Simulation summary

Compound; Symmetry; System; Theory; Remark; Result
tetragonal Ga2InY2Sb5; I4mm; -; PBEsol; doubtful; density of electronic states g(E) within roughly 0.2 eV on either side of the Fermi level 0.496 states/eV per atom
infinite-layer nickelate NiGdO2; -; -; LDA; -; "density of electronic states g(E) within roughly 0.2 eV on either side of the Fermi level 0.453 states/eV per atom; mean Fermi speed 3.418 10⁵ m/s; spin polarisation near the Fermi level -30.94 %; max. atomic spin moment m_s 6.805 μB"
monoclinic Al2PtTa4Nb; Pm; -; rVV10; doubtful; density of electronic states g(E) within roughly 0.2 eV on either side of the Fermi level 0.598 states/eV per atom
tetragonal ordered IrGa0.2Al0.8; P4/mmm; -; PBEsol; -; density of electronic states g(E) within roughly 0.2 eV on either side of the Fermi level 0.302 states/eV per atom
orthorhombic CuAgRh4; Amm2; keeping the Co4AgCu lattice; r²SCAN+rVV10; -; density of electronic states g(E) within roughly 0.2 eV on either side of the Fermi level 1.359 states/eV per atom
B19 PtMo; -; -; HSE06; -; "density of electronic states g(E) within roughly 0.2 eV on either side of the Fermi level 0.401 states/eV per atom; mean Fermi speed 5.773 10⁵ m/s"
hexagonal ordered W0.5Mo0.5Co3; P-6m2; -; LDA; -; "density of electronic states g(E) within roughly 0.2 eV on either side of the Fermi level 0.939 states/eV per atom; spin polarisation near the Fermi level 0.78 %; max. atomic spin moment m_s 0.254 μB"
trigonal VHf2S2Se4; P-3m1; [0001] axis strained by +1.6%, remaining dimensions unchanged; r²SCAN+rVV10; -; "density of electronic states g(E) within roughly 0.2 eV on either side of the Fermi level 0.234 states/eV per atom; spin polarisation near the Fermi level 77.86 %; max. atomic spin moment m_s 1.415 μB; strain energy per atom 0.557 meV atom⁻¹; axial stress under uniaxial loading (tensile positive) 0.498 GPa"
Mg2TiNbIr2Zn2; P-4m2; -; rev-vdW-DF2; -; density of electronic states g(E) within roughly 0.2 eV on either side of the Fermi level 0.639 states/eV per atom
CoAl6Ge2; P-6; -4.5% uniaxial strain along [11-20], other dimensions held; PBEsol; -; "density of electronic states g(E) within roughly 0.2 eV on either side of the Fermi level 0.338 states/eV per atom; strain energy per atom 14.78 meV atom⁻¹; axial stress under uniaxial loading (tensile positive) -6.908 GPa"
Mo3Pt5; Pmm2; +2.4% uniaxial strain along [100]; HSE06; -; density of electronic states g(E) within roughly 0.2 eV on either side of the Fermi level 0.623 states/eV per atom
orthorhombic Al5Pt4Ge; Cmmm; -; LAK; -; density of electronic states g(E) within roughly 0.2 eV on either side of the Fermi level 0.272 states/eV per atom